Task: estimate the PBEsol result for Rb₂AsSnH (P2₁/m).
Answer: bulk modulus K 19 GPa

Task: estimate the MACE-MPA-0 (machine-learned potential) result for RuFeCoGa (P-42m).
Answer: bulk modulus K 204 GPa

Task: estimate the PET-OMat-S+D3(BJ) (machine-learned potential) result for ordered ScInSe₀.₅S₂.₅ (Cm).
Answer: bulk modulus K 38 GPa

Task: estimate the r2SCAN result for MnRhCoGe (F4̄3m).
Answer: bulk modulus K 196 GPa

Task: estimate the EAM (force field) result for Co2Pd3Fe (Pmm2).
Answer: bulk modulus K 187 GPa

Task: estimate the PBEsol result for Os₄Rh₅ (I4/mmm) (same cell size and shape as Os₄Pt₅).
Answer: bulk modulus K 248 GPa

Task: estimate the PET-OMat-S (machine-learned potential) result for Ti₂SnP (P6₃/mmc).
Answer: bulk modulus K 105 GPa

Task: estimate the PET-OMAD-S (machine-learned potential) result for In₆NSb₅ (Pmm2).
Answer: bulk modulus K 46 GPa